amorphous SiO2 with 4.1 OH/nm², band of the C-C stretch of CH3 bonded to C (mixed with the N-C stretch of CH3 bonded to N; the higher in wavenumber of 2 such; one mode per cell) at the reacting site before the step (O)2Hf(NEtMe)2* + H2O → (O)2Hf(NEtMe)(OH)* + HNEtMe (earlier: Hf(NEtMe)4 binds at O-H and loses NEtMe as HNEtMe, then the grafted group loses NEtMe as HNEtMe to another O-H), A_cell = 1.5 nm²; rev-vdW-DF2 (remark: one small patch, and a learned potential made the glass); mean internuclear distance r of the bonds taking part in the stretch 1.524 angstrom